compound & space group & theory & result & expt. \\
\hline
CsCd2PCl2 & P-4m2 & HSE06 & computed band gap E$_g$ 2.3 eV & - \\
TiIrSn & F-43m & PBE & energy gain of the FM state over the most stable alternative spin configuration 0.0 meV per magnetic atom & - \\
orthorhombic ordered Cs$_{0.5}$Na$_{0.5}$NiF$_3$ & Amm2 & r2SCAN+rVV10 & volume 13 Å3/atom & - \\
wadeite (K$_2$O$_9$Si$_3$Zr) & - & r²SCAN & E$_{form}$ -3.1 eV atom⁻¹ & formation enthalpy -3.1576 eV/atom (wadeite, 298 K, drop-solution calorimetry) \\
U$_{5}$RuN$_{3}$ & P4/mmm, tetragonal & r²SCAN & volume 17 Å3/atom & - \\
rhombohedral CdF$_6$Hf & R-3 & r2SCAN+U & volume 17 Å3/atom & - \\
triclinic Al$_2$Si$_3$O$_8$(OH)$_2$·H$_2$O & P1 & r2SCAN+D4, Reuss's bound at 300 K & r2SCAN Reuss-averaged bulk modulus at 300 K 21 GPa & - \\
orthorhombic LaMn$_2$O$_6$Pd & Immm & r²SCAN & maximum magnetic moment on an individual atom 2.89 Bohr magnetons; net magnetization 0.00 T; magnitude of the spin polarization at the Fermi level 0.0 %; energy gain of the FM state over the most stable alternative spin configuration -41 meV per magnetic atom & - \\